[HSE06] K2PtH6 (Fm-3m): ε∞ = 2.65, refractive index n = 1.63, birefringence magnitude = 0.000, normal-incidence reflectance below the band gap = 0.057, αel = 11.3 Å³ per formula unit
[r2SCAN] La2O6SrZr (R3): ε∞ = 4.08, lattice contribution to the permittivity ε_latt = 15.1, refractive index n = 2.02, birefringence magnitude = 0.057, normal-incidence reflectance below the band gap = 0.114, αel = 19.4 Å³ per formula unit
[HSE06] AgAsNa2 (Cmcm): ε∞ = 8.99, refractive index n = 3.00, birefringence magnitude = 0.792, normal-incidence reflectance below the band gap = 0.250, αel = 15.8 Å³ per formula unit
[r2SCAN] SrCu2SiS4 (I222) (remark: has imaginary modes): ε∞ = 6.07, refractive index n = 2.46, birefringence magnitude = 0.154, normal-incidence reflectance below the band gap = 0.179, αel = 24.3 Å³ per formula unit, highest polar longitudinal optical phonon frequency = 534 cm-1
[r2SCAN] LiGaSe2 (Pna21): ε∞ = 5.28, lattice contribution to the permittivity ε_latt = 2.67, refractive index n = 2.30, birefringence magnitude = 0.057, normal-incidence reflectance below the band gap = 0.155, αel = 13.2 Å³ per formula unit
[HSE06] O7Sr2Ta2 (C2/m): ε∞ = 2.96, refractive index n = 1.72, birefringence magnitude = 0.068, normal-incidence reflectance below the band gap = 0.070, αel = 18.5 Å³ per formula unit
[r2SCAN] Mg2InTaN4 (I-42m): ε∞ = 5.28, lattice contribution to the permittivity ε_latt = 4.57, refractive index n = 2.30, birefringence magnitude = 0.184, normal-incidence reflectance below the band gap = 0.155, αel = 15.4 Å³ per formula unit
[r2SCAN] ScNbPt2Sn2 (Pmn21): ε∞ = 17.5, lattice contribution to the permittivity ε_latt = 4.80, refractive index n = 4.19, birefringence magnitude = 0.041, normal-incidence reflectance below the band gap = 0.378, αel = 25.2 Å³ per formula unit
[HSE06] Co2Mg3O7 (Cmc2_1): ε∞ = 7.48, refractive index n = 2.74, birefringence magnitude = 0.299, normal-incidence reflectance below the band gap = 0.216, αel = 17.9 Å³ per formula unit
[HSE06] C3Ca3IrN3 (P6_3/m): ε∞ = 5.24, refractive index n = 2.29, birefringence magnitude = 0.260, normal-incidence reflectance below the band gap = 0.154, αel = 22.5 Å³ per formula unit
[r2SCAN] AgGeNbO5 (C2/c) (remark: has imaginary modes): ε∞ = 4.74, refractive index n = 2.18, birefringence magnitude = 0.147, normal-incidence reflectance below the band gap = 0.137, αel = 13.9 Å³ per formula unit, highest polar longitudinal optical phonon frequency = 871 cm-1
[HSE06] Br2CY2 (R-3m): ε∞ = 6.18, refractive index n = 2.49, birefringence magnitude = 0.554, normal-incidence reflectance below the band gap = 0.182, αel = 17.9 Å³ per formula unit
[HSE06] TlMnAs3S6 (P31c): ε∞ = 6.05, refractive index n = 2.46, birefringence magnitude = 0.409, normal-incidence reflectance below the band gap = 0.178, αel = 40.7 Å³ per formula unit
[r²SCAN+U and HSE06] F8NiSb2 (C2/c): ε∞ = 2.29, lattice contribution to the permittivity ε_latt = 3.83, refractive index n = 1.51, birefringence magnitude = 0.022, normal-incidence reflectance below the band gap = 0.042, αel = 13.6 Å³ per formula unit
[HSE06] Sr3Ge2B6O16 (P-1): ε∞ = 2.84, refractive index n = 1.68, birefringence magnitude = 0.049, normal-incidence reflectance below the band gap = 0.065, αel = 26.8 Å³ per formula unit
[HSE06] Ba3O9Tm4 (R32): ε∞ = 3.70, refractive index n = 1.92, birefringence magnitude = 0.028, normal-incidence reflectance below the band gap = 0.100, αel = 29.5 Å³ per formula unit
[r²SCAN+rVV10 and PBEsol+U] patronite VS4 (C2/c): ε∞ = 7.00, lattice contribution to the permittivity ε_latt = 0.32, refractive index n = 2.65, birefringence magnitude = 0.748, normal-incidence reflectance below the band gap = 0.204, αel = 16.7 Å³ per formula unit
[HSE06] MnO8V3Zn2 (C2/m): ε∞ = 4.65, refractive index n = 2.16, birefringence magnitude = 0.116, normal-incidence reflectance below the band gap = 0.134, αel = 19.6 Å³ per formula unit
[HSE06] La2Hf2O7 (P21): ε∞ = 4.07, refractive index n = 2.02, birefringence magnitude = 0.055, normal-incidence reflectance below the band gap = 0.114, αel = 18.9 Å³ per formula unit
[HSE06] Sr4PdTi3O12 (P-1): ε∞ = 5.74, refractive index n = 2.40, birefringence magnitude = 0.013, normal-incidence reflectance below the band gap = 0.169, αel = 34.9 Å³ per formula unit
[r2SCAN] O2Pr2Te (I4/mmm): ε∞ = 6.23, lattice contribution to the permittivity ε_latt = 13.6, refractive index n = 2.50, birefringence magnitude = 0.233, normal-incidence reflectance below the band gap = 0.183, αel = 16.6 Å³ per formula unit
[HSE06] F5Mn6O7 (Cm): ε∞ = 4.53, refractive index n = 2.13, birefringence magnitude = 0.550, normal-incidence reflectance below the band gap = 0.130, αel = 25.5 Å³ per formula unit
[HSE06] double perovskite Ba2NiMoO6 (Fm-3m): ε∞ = 4.85, refractive index n = 2.20, birefringence magnitude = 0.000, normal-incidence reflectance below the band gap = 0.141, αel = 17.6 Å³ per formula unit
[r²SCAN and r²SCAN+rVV10] BeGeSb2 (I-42d): ε∞ = 14.2, lattice contribution to the permittivity ε_latt = 0.49, refractive index n = 3.77, birefringence magnitude = 0.055, normal-incidence reflectance below the band gap = 0.337, αel = 19.5 Å³ per formula unit
[r²SCAN and r²SCAN+rVV10] AlGa2Te3 (C2/m): ε∞ = 8.10, lattice contribution to the permittivity ε_latt = 1.82, refractive index n = 2.85, birefringence magnitude = 0.319, normal-incidence reflectance below the band gap = 0.230, αel = 31.0 Å³ per formula unit
[HSE06] P2S6Zr (P4_2/m): ε∞ = 5.32, refractive index n = 2.31, birefringence magnitude = 0.353, normal-incidence reflectance below the band gap = 0.156, αel = 31.1 Å³ per formula unit
[HSE06] P2Sr4Te (Fd-3m): ε∞ = 4.62, refractive index n = 2.15, birefringence magnitude = 0.000, normal-incidence reflectance below the band gap = 0.133, αel = 35.9 Å³ per formula unit
[HSE06] Ba3FGaO4 (I4/mcm): ε∞ = 3.47, refractive index n = 1.86, birefringence magnitude = 0.008, normal-incidence reflectance below the band gap = 0.091, αel = 16.5 Å³ per formula unit
[r2SCAN] AuF5Zn (P-1): ε∞ = 2.90, lattice contribution to the permittivity ε_latt = 2.94, refractive index n = 1.70, birefringence magnitude = 0.296, normal-incidence reflectance below the band gap = 0.068, αel = 9.02 Å³ per formula unit
[HSE06] O25Ta9V (I-4): ε∞ = 4.38, refractive index n = 2.09, birefringence magnitude = 0.085, normal-incidence reflectance below the band gap = 0.125, αel = 60.0 Å³ per formula unit
[r2SCAN] InO6Sr2Ta (P2_1/c): ε∞ = 4.12, lattice contribution to the permittivity ε_latt = 18.1, refractive index n = 2.03, birefringence magnitude = 0.009, normal-incidence reflectance below the band gap = 0.115, αel = 16.3 Å³ per formula unit
[r2SCAN] RaF2 (Fm-3m): ε∞ = 2.29, lattice contribution to the permittivity ε_latt = 5.46, refractive index n = 1.51, birefringence magnitude = 0.000, normal-incidence reflectance below the band gap = 0.042, αel = 4.70 Å³ per formula unit